With transition-state theory on optB88-vdW//r2SCAN+rVV10 (no better than guessing on published processes), we obtain for the initial uptake of (1-ethyl-1,4-cyclohexadiene)(ethylbenzene)ruthenium with no inhibitor on bare Ru(0001) versus α-cristobalite SiO2(101) with 4.9 single silanols per nm² (precursor at 10 Pa) (remark: r2SCAN+rVV10 missed its lab check on sticking probabilities; first steps on ideal surfaces, not a film's selectivity; the limits are for a further step that takes 1 s or no time; this approach missed its lab check on selectivity; uptake on Ru(0001) may be too high; uptake on hydroxylated cristobalite is rough) a lower limit of log10 of the uptake rate on Ru(0001) over that on hydroxylated cristobalite (150 °C) of 4.5, a lower limit of log10 of the uptake rate on Ru(0001) over that on hydroxylated cristobalite (250 °C) of 4.9, a lower limit of log10 of the uptake rate on Ru(0001) over that on hydroxylated cristobalite (350 °C) of 5.1, a upper limit of log10 of the uptake rate on Ru(0001) over that on hydroxylated cristobalite (150 °C) of 12.1, a upper limit of log10 of the uptake rate on Ru(0001) over that on hydroxylated cristobalite (250 °C) of 12.4 and a upper limit of log10 of the uptake rate on Ru(0001) over that on hydroxylated cristobalite (350 °C) of 11.4.